compound & case & theory & remark & lowest harmonic normal-mode frequency within the band [cm-1] & maximum harmonic wavenumber among the band's modes [cm-1] \\
\hline
hydroxylated (101) face of α-cristobalite SiO2 with 4.9 OH nm⁻² present as single silanols & band of the symmetric C-H stretch of CH3 bonded to Si (2 modes per cell) at the reacting site after the step O-H* + SiMe3Cl → O-SiMe2Cl* + CH4, cell covering 1.6 square nanometres & r2SCAN+rVV10 & such values missed their lab check in r2SCAN+rVV10; the product may have lower forms & 3014 & 3019 \\
Si(111) slab with a single H atom adsorbed on every top-layer atom & band of the bend of SiH bonded to three Si (mixed with the symmetric Si-C stretch of CH3 bonded to Si; 9 modes per cell) at the reacting site after the step Si-H* + SiMe3(NMe2) → Si-SiMe3* + HNMe2, cell covering 1.2 square nanometres & r2SCAN+rVV10 & the product may have lower forms & 619 & 661 \\